Computed values

Task: estimate the r²SCAN result for a (0001)-oriented surface of trigonal yttrium fluoride (space group P-3c1) (film thickness 6.9 Å).
Answer: surface energy 0.6 J/m²

Task: estimate the EAM (force field) result for a (001)-oriented surface of monoclinic Fe₂Pd₅ (space group C2/c) (film thickness 7.0 Å).
Answer: surface energy 1.9 J/m²